Simulation summary

When AlN:Sc (29.2 cat%), layered hexagonal structure with the layers fixed flat (fully relaxed Al34Sc14N48 supercell, one special quasi-random structure) is calculated with LDA (remark: not checked against measurements), the energy relative to the wurtzite phase is 51.3 meV per formula unit.
We ran HSE06 on r²SCAN+rVV10 geometries on lithium and niobium co-doped zinc blende GaN, 8.33 at.% Li and 8.33 at.% Nb on the cation sublattice (fully relaxed Ga40Li4Nb4N48 supercell, one special quasi-random structure) (remark: not checked against measurements) and found that its energy relative to the wurtzite phase is -15.7 meV per formula unit.
When calcium and zirconium co-doped zinc blende AlN, 8.33 at.% Ca and 8.33 at.% Zr on the cation sublattice (fully relaxed Al40Ca4Zr4N48 supercell, one special quasi-random structure) is calculated with PBEsol (remark: not checked against measurements), the energy relative to the wurtzite phase is 58.7 meV per formula unit.
We ran PBEsol on magnesium and vanadium co-doped zinc blende AlN, 16.7 at.% Mg and 8.33 at.% V on the cation sublattice (fully relaxed Al36Mg8V4N48 supercell, one special quasi-random structure) (remark: not checked against measurements; a structure has almost no gap, so the k-mesh may be too coarse) and found that its energy relative to the wurtzite phase is 99.9 meV per formula unit.
When zinc blende AlN with Er on 41.7% of the cation sites (stress-free, one quasi-random Al28Er20N48 cell) is calculated with PBEsol (remark: not checked against measurements), the energy relative to the wurtzite phase is 98.0 meV per formula unit.
When rock salt Al0.75Sc0.25N with Zr on 6.25% of the cation sites and compensating vacancies on 2.08% of the cation sites (stress-free, one quasi-random Al32Sc12Zr3N48 cell) is calculated with PBEsol (remark: the same calculation in r2SCAN+rVV10 missed its lab check), the energy relative to the wurtzite phase is 41.0 meV per formula unit.
We ran LDA on sphalerite-type AlN with Sc occupying 27.1% of the cation sublattice (fully relaxed Al35Sc13N48 supercell, one special quasi-random structure) (remark: not checked against measurements) and found that its energy relative to the wurtzite phase is 96.0 meV per formula unit.
When magnesium and tantalum co-doped zinc blende AlN, 16.7 at.% Mg and 8.33 at.% Ta on the cation sublattice (fully relaxed Al36Mg8Ta4N48 supercell, one special quasi-random structure) is calculated with HSE06 on r²SCAN+rVV10 geometries (remark: not checked against measurements), the energy relative to the wurtzite phase is 125.8 meV per formula unit.
When zinc blende GaN with Ca on 8.33% of the cation sites and Ge on 8.33% of the cation sites (stress-free, one quasi-random Ga40Ca4Ge4N48 cell) is calculated with PBEsol (remark: not checked against measurements), the energy relative to the wurtzite phase is 3.0 meV per formula unit.
We ran LDA on ZB Al0.75Sc0.25N:Ca (Ca on 6.25% of cation sites, compensating V_N on 2.08% of N sites) (fully relaxed Al33Sc12Ca3N47 supercell, one special quasi-random structure) (remark: not checked against measurements) and found that its energy relative to the wurtzite phase is 128.7 meV per formula unit.
When sphalerite-type GaN with Y occupying 8.33% of the cation sublattice (fully relaxed Ga44Y4N48 supercell, one special quasi-random structure) is calculated with r2SCAN (remark: not checked against measurements), the energy relative to the wurtzite phase is 26.3 meV per formula unit.
We ran PBEsol on layered hexagonal (held flat) Ga0.75Sc0.25N with B on 2.08% of the cation sites (stress-free, one quasi-random Ga35Sc12BN48 cell) (remark: not checked against measurements) and found that its energy relative to the wurtzite phase is 244.8 meV per formula unit.
We ran LDA on strontium-doped ZnO, rocksalt phase, doping level 16.7% of cation sites (fully relaxed Zn40Sr8O48 supercell, one special quasi-random structure) (remark: the same calculation in r2SCAN+rVV10 missed its lab check) and found that its energy relative to the wurtzite phase is 164.8 meV per formula unit.
When AlN:La (4.17 cat%), layered hexagonal structure with the layers fixed flat (fully relaxed Al46La2N48 supercell, one special quasi-random structure) is calculated with r²SCAN+rVV10 (remark: not checked against measurements), the energy relative to the wurtzite phase is 268.0 meV per formula unit.
When ZnO:Be (50 cat%), layered hexagonal structure with the layers fixed flat (fully relaxed Zn24Be24O48 supercell, one special quasi-random structure) is calculated with r2SCAN (remark: not checked against measurements), the energy relative to the wurtzite phase is 214.4 meV per formula unit.
When lutetium-doped Ga0.75Sc0.25N, rocksalt phase, doping level 12.5% of cation sites (fully relaxed Ga30Sc12Lu6N48 supercell, one special quasi-random structure) is calculated with HSE06 on r²SCAN+rVV10 geometries (remark: the same calculation in r2SCAN+rVV10 missed its lab check), the energy relative to the wurtzite phase is 398.1 meV per formula unit.
When (Mg, Ta)-codoped GaN in the rocksalt structure (25% and 12.5% of cation sites, respectively) (fully relaxed Ga30Mg12Ta6N48 supercell, one special quasi-random structure) is calculated with LDA (remark: the same calculation in r2SCAN+rVV10 missed its lab check), the energy relative to the wurtzite phase is 341.2 meV per formula unit.
When (Ca, Ta)-codoped AlN in the rocksalt structure (25% and 12.5% of cation sites, respectively) (fully relaxed Al30Ca12Ta6N48 supercell, one special quasi-random structure) is calculated with HSE06 on r²SCAN+rVV10 geometries (remark: the same calculation in r2SCAN+rVV10 missed its lab check), the energy relative to the wurtzite phase is 193.2 meV per formula unit.
When the layered hexagonal polymorph of GaN (kept unbuckled) containing 8.33% zinc in its cation sublattice and 8.33% oxygen in its anion sublattice (fully relaxed Ga44Zn4N44O4 supercell, one special quasi-random structure) is calculated with LDA (remark: not checked against measurements), the energy relative to the wurtzite phase is 439.1 meV per formula unit.
We ran LDA on calcium and tantalum co-doped zinc blende GaN, 8.33 at.% Ca and 4.17 at.% Ta on the cation sublattice (fully relaxed Ga42Ca4Ta2N48 supercell, one special quasi-random structure) (remark: not checked against measurements) and found that its energy relative to the wurtzite phase is 62.2 meV per formula unit.
When calcium and hafnium co-doped zinc blende AlN, 12.5 at.% Ca and 12.5 at.% Hf on the cation sublattice (fully relaxed Al36Ca6Hf6N48 supercell, one special quasi-random structure) is calculated with r2SCAN (remark: not checked against measurements), the energy relative to the wurtzite phase is 74.5 meV per formula unit.
When layered hexagonal AlN alloyed with Ca and Ti (8.33% and 8.33% of the cation sublattice, respectively), flat layers imposed (fully relaxed Al40Ca4Ti4N48 supercell, one special quasi-random structure) is calculated with PBEsol (remark: not checked against measurements), the energy relative to the wurtzite phase is 139.0 meV per formula unit.
When zinc blende GaN with Be on 4.17% of the cation sites and O on 4.17% of the anion sites (stress-free, one quasi-random Ga46Be2N46O2 cell) is calculated with r2SCAN (remark: not checked against measurements), the energy relative to the wurtzite phase is 14.4 meV per formula unit.
When lanthanum-doped Al0.83Sc0.17N, rocksalt phase, doping level 2.08% of cation sites (fully relaxed Al39Sc8LaN48 supercell, one special quasi-random structure) is calculated with PBEsol (remark: the same calculation in r2SCAN+rVV10 missed its lab check), the energy relative to the wurtzite phase is 179.7 meV per formula unit.
When AlN:Gd (25 cat%), layered hexagonal structure with the layers fixed flat (fully relaxed Al36Gd12N48 supercell, one special quasi-random structure) is calculated with LDA (remark: not checked against measurements), the energy relative to the wurtzite phase is 234.1 meV per formula unit.
We ran r²SCAN+rVV10 on germanium-doped zinc blende Zn0.67Mg0.33O, 2.08% of cation sites, with vacancy compensation on 2.08% of cation sites (fully relaxed Zn30Mg16GeO48 supercell, one special quasi-random structure) (remark: not checked against measurements) and found that its energy relative to the wurtzite phase is 31.1 meV per formula unit.
We ran HSE06 on r²SCAN+rVV10 geometries on GaN:Dy (33.3 cat%), layered hexagonal structure with the layers fixed flat (fully relaxed Ga32Dy16N48 supercell, one special quasi-random structure) (remark: not checked against measurements) and found that its energy relative to the wurtzite phase is 268.1 meV per formula unit.
When layered hexagonal (held flat) AlN with Er on 16.7% of the cation sites (stress-free, one quasi-random Al40Er8N48 cell) is calculated with r²SCAN+rVV10 (remark: not checked against measurements), the energy relative to the wurtzite phase is 230.8 meV per formula unit.
When zinc blende Al0.75Sc0.25N with Ti on 12.5% of the cation sites and compensating vacancies on 4.17% of the cation sites (stress-free, one quasi-random Al28Sc12Ti6N48 cell) is calculated with LDA (remark: not checked against measurements), the energy relative to the wurtzite phase is 126.2 meV per formula unit.
We ran r2SCAN on (Be, O)-codoped zb-AlN (Be on 4.17% of cation sites, O on 4.17% of anion sites) (fully relaxed Al46Be2N46O2 supercell, one special quasi-random structure) (remark: not checked against measurements) and found that its energy relative to the wurtzite phase is 48.5 meV per formula unit.
We ran PBEsol on rock salt GaN with Sc on 12.5% of the cation sites (stress-free, one quasi-random Ga42Sc6N48 cell) (remark: the same calculation in r2SCAN+rVV10 missed its lab check) and found that its energy relative to the wurtzite phase is 636.1 meV per formula unit.
When zinc blende GaN with Mg on 12.5% of the cation sites and Hf on 12.5% of the cation sites (stress-free, one quasi-random Ga36Mg6Hf6N48 cell) is calculated with r2SCAN (remark: not checked against measurements), the energy relative to the wurtzite phase is 16.0 meV per formula unit.